* Li2Ta2SeTe3 in P3m1, No. 156, under 4 GPa pressure: PBEsol elastic stiffness constant C33 113.2 GPa, elastic stiffness constant C44 52.41 GPa, VRH Poisson's ratio 0.244, longitudinal sound velocity vl (polycrystalline) 4.076 km/s, S-wave velocity of the polycrystalline material 2.372 km/s, θD from elastic constants 290.1 K